Crystal & Symmetry & Case & Method & Remark & Result \\
\hline
CaYZn$_2$Ga$_4$ & No. 38 & - & r2SCAN meta-GGA & - & mass per unit volume 5.893 g/cm³; average nearest-neighbor distance ⟨d$_{NN}$⟩ 2.717 Å; cell length a 6.636 Å; unit cell dimension b 4.365 Å; cell parameter along the c axis 10.48 Å; average Zn-site bond length (9 nearest neighbors) 2.828 Å \\
Ag$_2$SrO$_2$ & No. 164 & - & MACE-MPA-0 (machine-learned potential) & - & G$_{VRH}$ 30.10 GPa; aggregate Young's modulus Y (VRH) 80.45 GPa; elastic stiffness coefficient c$_{11}$ 119.5 GPa; elastic stiffness coefficient c$_{12}$ 54.87 GPa; elastic stiffness coefficient c$_{13}$ 70.46 GPa; elastic stiffness coefficient c$_{33}$ 108.0 GPa \\
wurtz-stannite MgCu$_2$SiS$_4$ & - & biaxial ε$_∥$ = -0.5%, (001) plane & GGA-PBEsol & - & hole eff. mass (directional harmonic avg.) 0.744 m_e; strain-induced change in total energy 0.468 meV per atom; mean in-plane stress σ$_∥$ (positive = tensile) -0.722 GPa \\
SrMgLiSi$_2$ & No. 131 & - & GGA-PBEsol & - & DOS within ~0.2 eV of E$_F$ 0.245 states/eV per atom; G$_{VRH}$ 38.64 GPa; aggregate Young's modulus Y (VRH) 92.10 GPa; elastic stiffness coefficient c$_{11}$ 86.13 GPa; elastic stiffness coefficient c$_{12}$ 32.19 GPa; elastic stiffness coefficient c$_{13}$ 28.36 GPa \\
Y$_3$TiN & No. 221 & - & GGA-PBEsol & doubtful: two programs disagree under PBEsol & net magnetic moment μ 0.00 Bohr magnetons per atom \\
BaMgAg2V2O8 & P-3 & - & PET-OMat-S (machine-learned potential) & - & average volume per atom 14.2 A^3/atom \\
AgAlTe2 & Amm2 & - & r2SCAN meta-GGA & - & reflectance at 589 nm 27.97 %; 589 nm refractive index 3.189; extinction coefficient at 589 nm 0.400; 193 nm refractive index 1.477; extinction coefficient at 193 nm 2.063 \\
SnGe & F-43m & - & r2SCAN meta-GGA & - & average volume per atom 28.8 A^3/atom \\
PdAl$_2$ & No. 225 & -1.5% biaxial (110) strain at constant perpendicular cell length & HSE12s & - & DOS within ~0.2 eV of E$_F$ 0.323 states/eV per atom; avg. Fermi velocity v$_F$ 12.48 10⁵ m/s; strain-induced change in total energy 6.796 meV per atom; mean in-plane stress σ$_∥$ (positive = tensile) -4.380 GPa \\
RuPdNi$_2$B$_2$ & No. 42 & biaxial ε$_∥$ = -2.4%, (010) plane & GGA-PBEsol & - & average volume per atom 9.7 A^3/atom \\
Rh3AgCu2Al2 & Pmmm & - & GGA-PBEsol & - & formation energy -0.43 eV/atom \\
BaCoC$_2$O$_6$ & No. 166 & ferromagnetic & GGA-PBEsol & - & formation energy -1.71 eV/atom \\
TaPd$_6$Zn & No. 123 & P = 6 GPa & HSE12s & doubtful & DOS within ~0.2 eV of E$_F$ 0.188 states/eV per atom \\
In$_2$Se & No. 12 & - & BEEF-vdW & doubtful: it includes the strain energy of another functional's geometry & formation energy -0.27 eV/atom \\
Fe$_3$Co$_3$Pt$_2$ & No. 99 & - & MACE-MPA-0 (machine-learned potential) & - & average volume per atom 12.7 A^3/atom \\
Cs$_3$RhClF$_5$ & No. 8 & - & GGA-PBEsol & - & θ$_D$ from the mean sound velocity 126.4 K \\